Calculated properties

Crystal & Space group & System & Method & Average volume per atom [Å3/atom] \\
\hline
LiLuC2O6 & R-3 & +0.8% uniaxial strain along [0001] & DFT (r2SCAN) & 10.4 \\
Al3N2Sb & I-4m2 & - & HISS & 15.3 \\
BiAsSe3 & R3m & at 3 GPa & MACE-MPA-0+D3(BJ) (machine-learned potential) & 23.9 \\
Hg3Zn2Se5 & Imm2 & - & DFT-PBEsol & 26.0 \\
FeCd2Ag & P4/mmm & +1% biaxial strain in the (001) plane & DFT-PBEsol & 16.7 \\
Ga2InNAs2 & Cm & - & DFT-PBEsol & 19.7 \\
Al5N4As & Imm2 & - & SG4 & 12.0 \\
SrPtSi3 & I4mm & - & hybrid DFT (HSE06) & 18.4 \\
PdMg5 & P-62m & - & DFT (r2SCAN) & 19.4 \\
magnesium germanium diarsenide & I-42d & - & r²SCAN+rVV10 & 24.4 \\
WMoNiAl & F-43m & - & DFT-PBEsol & 14.0 \\
InAlPSb & Pmm2 & - & DFT-PBEsol & 26.8 \\